bromoform (CHBr3) (space group P63) (P = 8 GPa) was studied in HSE06+D3 (remark: doubtful), where its directionally averaged hole effective mass (harmonic mean) equals 0.754 m_0.
Within PBEsol+D3(BJ), the rubidium potassium cadmium oxide RbKCdO2 (space group I4mm) (+1.5% equibiaxial strain in (001)) is found to have a directionally averaged hole effective mass (harmonic mean) of 1.838 m_0, an energy difference ΔE with respect to the unstrained lattice of 1.456 meV per atom and an average in-plane stress (σxx + σyy)/2 (tensile > 0) of 0.708 GPa.
Li2Y2SiS6 (space group Cc) was studied in r²SCAN+SOC (remark: doubtful), where its directionally averaged hole effective mass (harmonic mean) equals 1.329 m_0.
Within PBEsol, InBiTa2O8 (space group I-4) is found to have a directionally averaged hole effective mass (harmonic mean) of 1.638 m_0.
rock-salt ZnO (space group Fm-3m) was studied in HSEsol (remark: doubtful), where its directionally averaged hole effective mass (harmonic mean) equals 0.744 m_0. Experimentally, ZnO (wurtzite, P63mc) has a hole mass of 0.59 m_e (single value).
the strontium tin sulfide SrSnS2 (space group R-3m) was studied in r2SCAN, where its directionally averaged hole effective mass (harmonic mean) equals 0.375 m_0 and its total energy with respect to the Amm2 structure equals 56.96 meV per atom.
Within r2SCAN, the cesium potassium silver arsenide Cs3KAg2As2 (space group Pm) (constrained to the Cs3KAg2P2 lattice) is found to have a directionally averaged hole effective mass (harmonic mean) of 1.691 m_0, a Hill shear modulus of 8.85 GPa, an aggregate Young's modulus Y (VRH) of 23.66 GPa, a νH of 0.338 and a speed of sound (longitudinal, polycrystalline) of 2.694 km/s.
the cadmium mercury beryllium telluride Cd2HgBeTe4 (space group Cm) was studied in SCAN+rVV10, where its directionally averaged hole effective mass (harmonic mean) equals 0.158 m_0.
Cs3Cl2Br (space group P-6m2) (uniaxially strained by +0.8% along [0001]) was studied in rSCAN (remark: doubtful), where its directionally averaged hole effective mass (harmonic mean) equals 4.160 m_0.
SeS (space group P1) (+3% biaxial strain in the (001) plane, other dimensions held) was studied in rMGGAC (remark: doubtful), where its directionally averaged hole effective mass (harmonic mean) equals 1.012 m_0.
InSeBr (space group P21/m) was studied in LDA, where its directionally averaged hole effective mass (harmonic mean) equals 1.074 m_0.
Within PBEsol, CdB2GeO6 (space group R-3) (remark: doubtful) is found to have a directionally averaged hole effective mass (harmonic mean) of 1.641 m_0.
Na3Ba3As2Bi (space group P-62m) (at 1.5 GPa) was studied in SCAN, where its directionally averaged hole effective mass (harmonic mean) equals 0.283 m_0.
Within PBEsol, tetragonal PbTiO3 (shear strain of +0.75% between the [110] and [001] directions) (remark: doubtful: it relaxed to a cell whose proportions differ from the given one's by over 8%) is found to have a directionally averaged hole effective mass (harmonic mean) of 0.477 m_0, an energy difference ΔE with respect to the unstrained lattice of 0.122 meV per atom and a tangential stress of 0.410 GPa.
the tin carbide SnC (space group R3m) was studied in LAK, where its directionally averaged hole effective mass (harmonic mean) equals 0.253 m_0.
Within PBEsol, the sodium aluminum iron oxide Na2AlFeO4 (space group P2/m) (remark: doubtful) is found to have a directionally averaged hole effective mass (harmonic mean) of 1.412 m_0.
the magnesium lanthanum lutetium oxide MgLaLuO4 (space group Aem2) (P = 4 GPa) was studied in PBEsol (remark: doubtful), where its directionally averaged hole effective mass (harmonic mean) equals 1.788 m_0.
C7H11NO4 (space group P21) (P = 4 GPa) was studied in rVV10, where its directionally averaged hole effective mass (harmonic mean) equals 2.160 m_0.
Within WC, SnGe2SiSe8 (space group P-4) (remark: doubtful) is found to have a directionally averaged hole effective mass (harmonic mean) of 0.501 m_0.
Within TM, C26H18N4Ni (space group Cmc21) (P = 4.5 GPa) is found to have a directionally averaged hole effective mass (harmonic mean) of 1.979 m_0.
COTe (space group R3m) (+1% uniaxial strain along [11-20]) was studied in HSE06+D3 (remark: doubtful), where its directionally averaged hole effective mass (harmonic mean) equals 1.768 m_0.
the magnesium cadmium zinc sulfide MgCdZn2S4 (space group I-42m) (+1.5% equibiaxial strain in (001)) was studied in r2SCAN, where its directionally averaged hole effective mass (harmonic mean) equals 0.597 m_0, its energy difference ΔE with respect to the unstrained lattice equals 2.007 meV per atom and its average in-plane stress (σxx + σyy)/2 (tensile > 0) equals 1.016 GPa.
Within PBEsol, the scandium indium aluminum nitride ScInAlN3 (space group P3m1) (uniaxially strained by +2.4% along [0001], zero transverse strain) is found to have a directionally averaged hole effective mass (harmonic mean) of 0.491 m_0, an energy difference ΔE with respect to the unstrained lattice of 4.926 meV per atom and a longitudinal stress in uniaxial tension (+) or compression (−) of 5.185 GPa.
Within PBEsol, BaSrCu2S2F2 (space group P4mm) is found to have a directionally averaged hole effective mass (harmonic mean) of 0.860 m_0.
C4H10F4GeS2 (space group P21/c) was studied in LDA (remark: doubtful), where its directionally averaged hole effective mass (harmonic mean) equals 7.338 m_0.
Ca3Ga3Si2SbO14 (space group P321) (-1.5% equibiaxial strain in (0001)) was studied in HSE06 (remark: doubtful), where its directionally averaged hole effective mass (harmonic mean) equals 7.519 m_0.
Cs2PbTe2 (space group Ibam) (+2.4% biaxial strain in the (001) plane) was studied in HSE06 (remark: doubtful), where its directionally averaged hole effective mass (harmonic mean) equals 4.618 m_0.
Within TASK, Ag3ClI2 (space group Imm2) is found to have a directionally averaged hole effective mass (harmonic mean) of 0.670 m_0.
Within PBEsol, Mg3Nb2O8 (space group C2/m) (remark: doubtful) is found to have a directionally averaged hole effective mass (harmonic mean) of 2.888 m_0.
the potassium aluminum gallium selenide K2AlGaSe4 (space group P1) was studied in PBEsol, where its directionally averaged hole effective mass (harmonic mean) equals 1.042 m_0 and its E − E(C2 order, 100% unlike pairs) equals -0.616 meV per atom.
Within r2SCAN, CsPdO6I (space group P312) (remark: doubtful) is found to have a directionally averaged hole effective mass (harmonic mean) of 3.952 m_0.
Within PBEsol, the francium potassium indium chloride Fr2KInCl6 (space group Fm-3m) (remark: doubtful) is found to have a directionally averaged hole effective mass (harmonic mean) of 2.240 m_0.